Simulation summary

Formula	Space group	Functional	Density [g/cm³]	Mean distance to the nearest neighbour [Å]	Lattice constant a [Å]	Lattice constant c [Å]	Mean distance from the V site to its 6 nearest neighbours [Å]
V2S3Se	P3m1	PBE+D3(BJ)	4.481	2.361	3.173	11.77	2.374